Q: What does HSE06 give for N_O in triclinic C16H16O5S (P-1, no. 2) (2i site at (0.38, 0.75, 0.55))?
A: The (0/−) CTL above the VBM is 2.88 eV and the (0/−) CTL below the CBM is 0.92 eV.

Q: What does r2SCAN with HSE06 band edges give for F_S in monoclinic AgAlSSe (Cc, no. 9)?
A: The (+/−) CTL above the VBM is 1.89 eV and the (+/−) CTL below the CBM is 0.79 eV.

Task: estimate the HSE06 result for V_S in hexagonal ordered GaSe0.75S0.25 (P63mc, no. 186).
Answer: (0/−) CTL above the VBM 1.29 eV, (0/−) CTL below the CBM 0.69 eV, (−/2−) CTL above the VBM 1.38 eV and (−/2−) CTL below the CBM 0.60 eV

Q: What does HSE06 give for Sm on Mg's site in Mg3WO6 (R-3) (remark: further charges may be stable; 4f levels left out)?
A: The (+/0) CTL above the VBM is 3.94 eV and the (+/0) CTL below the CBM is 0.86 eV.

Q: What does r2SCAN with HSE06 band edges give for V_Y in hexagonal O3Y2 (P-3m1, no. 164) (remark: further charges may be stable)?
A: The (2+/+) CTL above the VBM is 0.62 eV, the (2+/+) CTL below the CBM is 5.13 eV, the (+/−) CTL above the VBM is 1.37 eV, the (+/−) CTL below the CBM is 4.38 eV, the (−/3−) CTL above the VBM is 1.43 eV and the (−/3−) CTL below the CBM is 4.31 eV.

Q: What does r2SCAN with HSE06 band edges give for S_i in keutschite (AgAsCu2S4)?
A: The (+/0) CTL above the VBM is 0.57 eV and the (+/0) CTL below the CBM is 0.63 eV.

Q: What does r2SCAN+rVV10 with HSE06 band edges give for N_Se in hexagonal CuGeLa3Se7 (P63, no. 173) (direct coordinates 0.1 0.58 0.26, Wyckoff symbol 6c)?
A: The (0/−) CTL above the VBM is 0.41 eV and the (0/−) CTL below the CBM is 1.73 eV.

Q: What does DD-RSH-CAM give for Be_Ge in chalcopyrite BeGeN2?
A: The (−/2−) CTL above the VBM is 2.01 eV and the (−/2−) CTL below the CBM is 3.12 eV.

Task: estimate the r2SCAN+rVV10 with HSE06 band edges result for V_Cd in monoclinic Ag2CdSSe3Si (Cm, no. 8) (remark: further charges may be stable).
Answer: (0/2−) CTL above the VBM 0.31 eV and (0/2−) CTL below the CBM 1.21 eV

Q: What does r2SCAN with HSE06 band edges give for S_O in cubic O3Sc2 (Ia-3, no. 206) (remark: further charges may be stable)?
A: The (4+/2+) CTL above the VBM is 1.45 eV, the (4+/2+) CTL below the CBM is 4.24 eV, the (2+/0) CTL above the VBM is 1.89 eV and the (2+/0) CTL below the CBM is 3.80 eV.

Q: What does r2SCAN+rVV10 with HSE06 band edges give for Te_i in β-O2Te (Pbca, no. 61) (remark: further charges may be stable)?
A: The (4+/2+) CTL above the VBM is 0.98 eV, the (4+/2+) CTL below the CBM is 2.32 eV, the (2+/0) CTL above the VBM is 2.08 eV and the (2+/0) CTL below the CBM is 1.22 eV.

Q: What does HSE06 give for interstitial Li in LiH (Fm-3m)?
A: The (+/0) CTL above the VBM is 3.95 eV and the (+/0) CTL below the CBM is 0.02 eV.

Task: estimate the r2SCAN+rVV10 with HSE06 band edges result for F_S in monoclinic BiInS3 (P21/m, no. 11) (2e Wyckoff site, (x, y, z) = (0.43, 0.25, 0.15)) (remark: further charges may be stable).
Answer: (+/0) CTL above the VBM 1.91 eV and (+/0) CTL below the CBM 0.06 eV

Q: What does r2SCAN give for Sc on Hf's site in HfZrO4 (Pc) (an ordered alloy) (remark: the host may rearrange around Sc_Hf(+1))?
A: The (+/0) CTL above the VBM is -0.13 eV.

Q: What does HSE06 give for the (As_Si–H_i) defect complex in quartz (O2Si) (P3221, no. 154)?
A: The (0/2−) CTL above the VBM is 6.97 eV and the (0/2−) CTL below the CBM is 0.81 eV.

Task: estimate the r2SCAN with HSE06 band edges result for Mg on Na's site in Na3As (P63/mmc) (site 2b at 0 0 0.25).
Answer: (+/0) CTL above the VBM 0.73 eV and (+/0) CTL below the CBM 0.01 eV